SrCaF4 (space group R-3m) by PBE -> length of lattice vector a 4.034 Å, lattice parameter c 39.34 Å, density 3.661 g cm⁻³, avg. NN distance rNN 2.413 Å